Computed values

At the r²SCAN level, NbPdCu in I4mm shows a Vzz(Nb) of -1.88 ×10²¹ V/m², an asymmetry parameter of the electric field gradient at Nb of 0.00, a size of the Nb NMR quadrupolar coupling CQ of 14.5 MHz, a Nb NQR frequency ν_NQR (highest line) of 2.42 MHz, a Vzz(Pd) of 2.39 ×10²¹ V/m² and an asymmetry parameter of the electric field gradient at Pd of 0.00.
According to r²SCAN, Rb₂Ga₂As₂O₇ in P3̄m1 has an effective mass of conduction electrons within the a–b plane of 2.4 m_0 and an electron effective mass along c of 1.1 m_0.
At the r²SCAN+rVV10 level, Rb₃AmP₂S₈ in P2₁ shows an onset of opposite-spin states below the top of the valence band of 0.14 eV and an absolute difference between majority- and minority-spin CBM energies of 1.90 eV.
At the r²SCAN level, VCrMnIr in F4̄3m shows a ⟨q_Bader⟩(V) of 1.02 e, a ⟨q_Bader⟩(Cr) of 0.39 e, a ⟨q_Bader⟩(Mn) of 0.55 e and a ⟨q_Bader⟩(Ir) of -1.96 e.
According to r²SCAN+SOC, K2NiF4-type Cs₂CdCl₄ in I4/mmm has a SOC-induced valence-band spin splitting of 0.00 meV, a linear-in-k valence-band spin-splitting parameter of 0.00 eV Å, a conduction-band spin splitting of 0.00 meV and a SOC-induced spin-splitting parameter α (conduction band) of 0.00 eV Å.
According to r²SCAN, Cs₂KAgF₆ in Fm3̄m has a ratio of bulk modulus to shear modulus of 2.10, a longitudinal speed of sound of 3.68 km s⁻¹, a shear-wave speed cs of 1.98 km s⁻¹, a mean sound speed of 2.22 km s⁻¹, a θD of 245 K and a glass limit of κ_lat of 0.59 W/(m·K).
At the r²SCAN level, KNa2Hg4 in I4/mmm shows an interband ε2 at 0.5 eV of 18, an interband ε2 at 0.75 eV of 13, an interband ε2 at 1 eV of 16, an interband ε2 at 1.25 eV of 14, an interband ε2 at 1.5 eV of 6.9 and an interband ε2 at 2 eV of 3.0.
According to r²SCAN+rVV10, NaBr·2H₂O in P2₁/c has an elastic stiffness C44 of 8.7 GPa, an elastic stiffness C55 of 5.6 GPa, an elastic stiffness C66 of 5.7 GPa, an elastic stiffness C15 of 1.7 GPa, an elastic stiffness C25 of 2.9 GPa and an elastic stiffness C35 of -1.8 GPa.
At the r²SCAN level, BaPdGe₂ in Pmmn shows a λ at the reflectance dip of 430 nm and a reflectance at the dip minimum of 39 %.
According to r²SCAN+rVV10, CsNaOsCl₆ in C2 has a mean atomic volume of 32.1 Å^3/atom.
At the r²SCAN level, Zr3Co2 in C2/m shows an E_form of -0.19 eV atom⁻¹.
At the r²SCAN level, NiIrZnGa in F4̄3m shows a number of electrons in occupied 3d states per Ni atom of 9.0, an EF-referenced center of mass of the occupied Ni 3d partial DOS of -2.03 eV, a number of electrons in occupied 5d states per Ir atom of 8.3, an EF-referenced center of mass of the occupied Ir 5d partial DOS of -3.20 eV, a number of electrons in occupied 3d states per Zn atom of 9.9 and an EF-referenced center of mass of the occupied Zn 3d partial DOS of -7.71 eV.